First-principles data

MnO in Cmc21, -2% biaxial strain in the (001) plane
functional: PBEsol+DMFT
maximum PM-phase persistent d-shell moment: 4.809 μ_B
maximum short-time (τ = 0) d-shell moment: 4.828 μ_B

AlMo2 in P63/mmc
functional: r²SCAN
average volume per atom: 15.2 Å³/atom

NbRuAs in F-43m
functional: HSE12s
theoretical minimum vertical band gap: 2.481 eV

TaZrSi in Imma
functional: r2SCAN+SOC
average volume per atom: 17.8 Å³/atom

PdHfGe in Pnma
functional: PET-OMAD-S (machine-learned potential)
bulk modulus B: 154 GPa

Ac2ZnO4 in I4/mmm
functional: N12
min. optical phonon freq. at Γ (imag. as negative): 46.38 1/cm

Ge2Sn3S4Se6 in P3m1
functional: rev-vdW-DF2
remark: doubtful: it relaxed to a cell whose proportions differ from the given one's by over 8%
formation enthalpy: -0.27 eV atom⁻¹

Au2CdPd in F222
functional: r2SCAN+SOC
density of states within about 0.4 eV of the Fermi energy: 0.264 states/eV per atom
mixing energy relative to PdAu3 and PdCd3 in the I4/mmm structure: -128.8 meV atom⁻¹

Ga3Y4Ag in P4/mmm
functional: AM05
density of states within about 0.2 eV of the Fermi energy: 0.583 states/eV per atom

AuK3CsCl3 in Pm-3m, (111) biaxial strain, ε = +1.5%
functional: r²SCAN
theoretical energy gap: 4.12 eV

Pt2BaAs in I-42d, uniaxial strain ε = -3% along [110]
functional: HISS
remark: doubtful
density of states within about 0.2 eV of the Fermi energy: 0.182 states/eV per atom

B5N2P2As in I-4m2, -3% uniaxial strain along [001], other dimensions held
functional: TPSS
remark: doubtful: the gap is so narrow that the bands may be crossed or inverted
theoretical energy gap: 0.09 eV

ordered BaS0.25Se0.75 in Cmmm, (100) biaxial strain, ε = +2.4%
functional: r²SCAN
min. optical phonon freq. at Γ (imag. as negative): 54.88 1/cm
direction-averaged optical dielectric constant: 4.603
zero-frequency electronic refractive index (directional average): 2.146

IrPdCuGa in F-43m, +2% biaxial strain in the (001) plane
functional: HSEsol+SOC
average volume per atom: 13.3 Å³/atom

LaNbO4 (lanthanum niobate) in Cmc21
functional: r²SCAN
static dielectric constant: 188.0
observed: LaNbO4 (C2/c): static permittivity 19.3 (ceramic, microwave frequency)

Sn2LaSb in P4/mmm
functional: HSE06
remark: without LO-TO splitting
top zone-centre optical mode: 140 1/cm